First-principles data

Within ωB97X-D3(BJ), gaseous Ru(CO)3(NMe3)⁻ (doublet, anion of: tricarbonyl(trimethylamine)ruthenium) is found to have a widest angle at ruthenium between Ru–C and Ru–N bonds of 148 degrees.
SiMe3(NHSiMe3) adsorbed on bare monoclinic HfO2(-111) (coverage 0.76 per nm², reacted: split into SiC3H9 (on O) and SiC3H10N (on Hf), 1 Si-N bond opened) was studied in ωB97M-V//r2SCAN+rVV10 (remark: not checked against measurements; other products may be lower), where its reactive adsorption energy E_ads vs. gas-phase adsorbate (more negative = stronger binding) equals -2.57 eV.
the BN(a) → B(a) + N(a) dissociation step on the Al/Sc-terminated Al3Sc(111) facet was studied in rev-vdW-DF2 (remark: this method missed its lab check; the surface itself rearranges), where its activation barrier relative to the adsorbed reactant equals 1.21 eV.
An O atom (bonded to 1 In and 3 Zn; 3.79 Å from the defect) at an O vacancy (charge +2; the missing O was bonded to 1 In, 1 Ga and 2 Zn; nearest metals Zn at 2.1 Å, Zn at 2.2 Å, Ga at 2.2 Å, In at 2.3 Å and Ga at 2.9 Å) in a-InGaZnO4 model prepared by cooling at 3 K/ps was studied in r2SCAN (remark: such values missed their lab check; a learned potential made the glass; the sign means little, as η is near 1), where its ¹⁷O quadrupole coupling C_Q (eQV_zz/h) equals 1.04 MHz and its asymmetry parameter of the nuclear quadrupole interaction equals 0.90.
*Nb(CH2)(CH3)2Cl2 → *Nb(CH3)2Cl2 + *CH2 on the Si-terminated (10-12) facet of NbSi2 was studied in harmonic transition-state theory on optB88-vdW//rev-vdW-DF2 (remark: the same calculation in rev-vdW-DF2 missed its lab check on barriers; the surface itself rearranges; the barrier may be far too high, as the path may not begin at the reactant's lowest pose), where its log10 of the site-normalized backward rate constant in s⁻¹ at unit coverages, 300 °C equals -3.1.
The reaction Ge2H6(g) + H* → GeH3* + GeH4(g) (exchange with a surface group; the molecule's Ge atom gives one of its own H atoms to the leaving group, and takes the surface's) at a surface Si atom on H-covered Si(001)-2×1, strained by +1.5% in its plane (2.44 nm² cell) was studied in r2SCAN+rVV10 (remark: not checked against measurements), where its adsorption energy prior to reaction, negative for binding equals -0.37 eV, its reaction energy after desorption of the gaseous product, relative to the separated reactants equals -0.15 eV, its product-complex energy relative to the separated reactants (products adsorbed, not yet desorbed) equals -0.36 eV and its energy cost of desorbing the gaseous product from the surface equals 0.21 eV.
Within r2SCAN on r2SCAN+rVV10 geometries, 2H-WS2 (P63/mmc) with N on 2.08% of the S sites (7.7×10²⁰ cm⁻³) (bulk layered crystal, periodic array of neutral dopants, at the undoped r2SCAN+rVV10 lattice, no spin-orbit coupling) (remark: not checked against measurements; one dopant per cell can't show mixed charge states) is found to have a p/NA of 1.
Within r2SCAN on r2SCAN+rVV10 geometries, a surface Ru atom (bonded to H, O and 9 Ru; 1.1 Å below the adsorbate-free surface's top heavy atom) beside the adsorbed product of the step Pt(MeCp)Me3 → C9H15Pt* + H* (Pt(MeCp)Me3 dissociates at a C-H bond of the ring's methyl) on O-precovered Ru(0001) (0.25 ML, hcp sites, 2×2) (coverage 0.99 per nm²) (remark: the product may have lower forms) is found to have a Bader charge on Ru in the ground state of 0.27 e and a net Bader charge of the core-ionized ruthenium atom, core-hole charge included of -0.05 e.
Ta(NMe2)5 adsorbed on dried amorphous SiO2, with strained, exposed Si and 1.4 free OH per nm² (coverage 0.69 per nm², intact) was studied in r2SCAN+rVV10 (remark: this method missed its lab check; one small patch, and a learned potential made the glass; the surface is metastable, as it has a lower form; at best metastable, as a reacted form is lower in r2SCAN+rVV10), where its E_ads (negative for stable adsorption) equals -1.71 eV.
Within DD-PBE0, In-Ga-Zn-O in the amorphous phase, cation composition In:Ga:Zn = 10:1:1 (remark: a learned potential made the glass; larger cells give narrower gaps) is found to have a calculated band gap including tail states of 2.74 eV.
Within HISS, H_i in a-In-Ga-Zn-O (In:Ga:Zn = 1:1:4) (mean over sites) (remark: a learned potential made the glass; not checked against measurements; some of its traps are shallow in r2SCAN, and may ionise in a larger cell) is found to have an E_CBM - E(+1/-1) of -0.27 eV and a (+1/-1) charge transition level below the conduction band minimum, after any downhill hop in each charge state of -0.29 eV.
rhenium-doped 2H-MoSe2 (P63/mmc) at a doping level of 5.0×10²⁰ atoms/cm³ (3.12% Mo-site substitution) (bulk layered crystal, periodic array of neutral dopants, at the undoped r2SCAN+rVV10 lattice) was studied in r2SCAN+rVV10 (remark: not checked against measurements; rough, as the carriers share unlike valleys), where its mean stress-free linear lattice strain equals -0.082 %, its strain along the c axis if the cell were allowed to relax equals -0.128 %, its fractional change in lattice spacing normal to c if the supercell were relaxed equals -0.060 %, its ratio of linear lattice strain to dopant concentration, ε/N equals -1.63 Å^3 and its calculated energy gap change attributable purely to doping-induced lattice strain equals -0.005 eV.
the reaction Rh(acac)3* → Rh(acac)2* + acac* on Al/Rh-terminated RhAl(110) (acac: acetylacetonate) was studied in harmonic transition-state theory on optB88-vdW//rev-vdW-DF2 (remark: the same calculation in rev-vdW-DF2 missed its lab check on barriers; DFT didn't follow the whole path), where its log10(k1/s⁻¹), forward step, T = 200 °C equals 6.7, its log10(k1/s⁻¹), forward step, T = 300 °C equals 7.8, its log10(k1/s⁻¹), forward step, T = 400 °C equals 8.6, its log10 of the site-normalized backward rate constant in s⁻¹ at unit coverages, 300 °C equals -10.2 and its log10 of the reactive uptake coefficient per gas-surface collision at T = 300 °C equals -2.2.
Within LC-ωPBE-D3(BJ)/SMD//B3LYP-D4 with no outer waters and a literature proton hydration energy, the loss of H⁺ from [Ni(C2H3O2)(H2O)5]⁺ to give [Ni(C2H3O2)(OH)(H2O)4] in water (ligand, in any protonation state: acetate) (remark: the same calculation in ωB97M-V/SMD missed its lab check; the method's mean absolute error on like measurements is 4.1 log units) is found to have a pK_a at 25 °C of 13.7.
Within r2SCAN+rVV10, C-doped monoclinic ZrO2 (P21/c) with 12.5% of cation sites substituted (stress-free, one quasi-random Zr28C4O64 cell) is found to have a mean Bader charge on C atoms of 2.39 e, a mean Bader charge on Zr atoms of 2.67 e and a mean Bader charge on O atoms of -1.32 e.
the gas-phase reaction [ScPh3]2 → 2 ScPh3 was studied in r2SCAN-D4//PBE0-D3(BJ) (remark: not checked against measurements), where its Δ_dissH(298 K) equals 259.7 kJ mol⁻¹.
Within RPBE//rev-vdW-DF2, the dissociation of adsorbed CH3C(CH)CH3 into adsorbed CH3C(C)CH3 and H on the Al/Co-terminated CoAl(110) surface (remark: the top lies below the separated reactants or products) is found to have an activation barrier relative to the adsorbed reactant of -0.04 eV.
trisilylamine adsorbed on β-Si3N4(0001) with 6.0 F and 6.0 NH per nm² (coverage 0.67 per nm², intact) was studied in rev-vdW-DF2//r2SCAN+rVV10 (remark: not checked against measurements), where its E_ads (negative for stable adsorption) equals -0.44 eV.
Within PW6B95-D3(BJ)//ωB97X-D3(BJ), an intermediate of the gas-phase ligand exchange Pt(acac)2 + SiH2Cl2 → Pt(acac)Cl + SiH2ClOC(CH3)(CHC(CH3)(O)) (singlet, with both the old and the new bonds; acac: acetylacetonate) (remark: not checked against measurements) is found to have a 298 K enthalpy referenced to the isolated reactants of 33.7 kJ mol⁻¹.
Hf replacing In, plus added H, near the interface of an amorphous HfO2 layer on amorphous In2O3 (3.0 Å into the amorphous In2O3 from interface 1) was studied in TASK (remark: one site in one model; shallow levels aren't counted; includes a wider rearrangement of the stack), where its preferred charge state for a Fermi level at the valence band top of amorphous In2O3 equals 4 e and its stable charge state with the Fermi level at the conduction band minimum of a-In2O3 equals 2 e.
The reaction MoCl5 → MoCl4* + Cl* at a full inhibitor layer of aniline (bound by aniline → C6H6N* + ½ H2; 4.3 per nm²) on clean NiAl(110) (0.92 nm² cell) was studied in r2SCAN+rVV10 (remark: not checked against measurements; the inhibitors move aside, over an unknown barrier; the top may be a constrained point on the way into the layer), where its apparent barrier (transition state vs. separated reactants) equals 1.06 eV.
Within RPBE//r2SCAN+rVV10, the reaction Ba* + 2 F* → Ba vacancy + BaF2(g) at a top Ba atom (originally bonded to 7 F) on BaF2(111) (1.48 nm² cell) (remark: not checked against measurements) is found to have an energy required for desorption of the etch product of 4.29 eV.
A defect pair of hydrogen in an interstitial position and a nitrogen substitutional (H_i–N_C) in carbon (C) (space group Fd-3m) (charge +1, spin 1/2, about C3v symmetry) was studied in r2SCAN on HSE06 geometries, where its N↑ − N↓ summed over all C atoms equals 0.65 electrons, its N↑ − N↓ summed over all H atoms equals 0.13 electrons and its N↑ − N↓ summed over all N atoms equals 0.22 electrons.
Within PBEsol ΔSCF on r2SCAN+rVV10 geometries, an O atom (bonded to H and C) of intact adsorbed HCOOH on bare Rh(111) surface (coverage 1.01 per nm²) (remark: not checked against measurements; at best metastable, as a reacted form is lower) is found to have an O 1s BE shift (adsorbate-free surface WF added, ref. O bound to H and C in HCOOH gas) of -2.38 eV.
An isolated 3.02 nm thick (0001) slab of osmium (Os) (space group P6_3/mmc) (14 atomic layers, 300 K, current along [11-20]) was studied in r2SCAN (remark: not checked against measurements), where its ballistic conductance per unit width equals 48.0 G₀/nm, its Sharvin conductance per unit area equals 1.23 ×10¹⁵ S/m², its ratio of ballistic conductance per cross-sectional area to that of the bulk equals 1.05 and its fraction of bulk conductivity at the same constant scattering time equals 0.986.
the gas-phase reaction AsH2(OiPr) → AsH2(OH) + propene was studied in transition-state theory on ωB97M(2)//PBE0-D3(BJ) (remark: not checked against measurements), where its log10[k∞(200 °C)/s⁻¹] equals -14.2, its log10[k∞(300 °C)/s⁻¹] equals -9.3 and its log10[k∞(400 °C)/s⁻¹] equals -5.8.
An O atom (neighbours In at 2.04 Å (which has 5 O), In at 2.04 Å (5 O), In at 2.13 Å (6 O); 2.35 Å from the defect) at an O vacancy (charge +2; the missing O was bonded to 3 In and 1 Zn; nearest metals In at 2.3 Å, In at 2.7 Å, Zn at 2.7 Å, In at 2.8 Å and In at 3.4 Å) in amorphous mixed oxide of indium, gallium and zinc in the atomic proportions 5:1:3 (1 eV broadening, energy scale calibrated to ZnO's measured peak) was studied in r2SCAN with half a core hole (remark: not checked against measurements; a learned potential made the glass; includes a lasting rearrangement of the glass), where its O K-edge absorption intensity at the top of peak 1 of 3 (as a cross section) equals 1.03 Mb, its O K-edge XAS peak cross-section (peak 2 of 3) equals 0.83 Mb and its absolute height of the 3rd of 3 oxygen K-edge absorption peaks equals 0.47 Mb.
Al-Nb co-doped m-Hf0.5Zr0.5O2 (P21/c), 12.5 cat% Al and 12.5 cat% Nb (stress-free, one quasi-random Hf12Zr12Al4Nb4O64 cell) was studied in HSE06 (remark: not checked against measurements), where its calculated band gap Eg (counting any defect levels) equals 4.62 eV.
Within rev-vdW-DF2, CH3CH2OH* → CH3CH2O* + H* on Mo(110) precovered with 10.7 F/nm² (1.12 nm² cell) (remark: this method missed its lab check on clean surfaces' barriers; the layer has a lower arrangement that the search missed; the barrier may be too high, as the path starts above the reactants' lowest state) is found to have an activation barrier relative to the adsorbed reactant of 0.82 eV, a reverse activation barrier from the separately adsorbed products of 1.89 eV and a ΔETS relative to the clean surface (gas-phase reference for both) of 0.24 eV.
the first transition state in the aqueous cleavage of the Si-B bond of Si(OH)3-BH3⁻ (a cluster model of boron-doped silicon) by HF (3 further explicit waters, etchant at 1 mol/L, direct path with no adduct; at this point: H transfer) was studied in ωB97M-V/SMD//B3LYP-D4, where its WBI(Si–B_leaving) equals 0.87, its partial charge on the central Si from IAO population analysis equals 1.68 e and its IAO charge q(B) of the leaving atom equals -0.68 e.
Within r2SCAN-D4//PBE0-D3(BJ), the gas-phase reaction [GaF]2 → 2 GaF is found to have a Δ_dissH(298 K) of 95.1 kJ mol⁻¹.
Within r2SCAN-D4/SMD//B3LYP-D4 with no outer waters and a literature proton hydration energy, the acid dissociation [Cu(H2O)6]²⁺ ⇌ [Cu(OH)(H2O)5]⁺ + H⁺ in water (remark: the same calculation in ωB97M-V/SMD missed its lab check; the method's mean absolute error on like measurements is 4.0 log units) is found to have a pK_a at 25 °C of 3.1.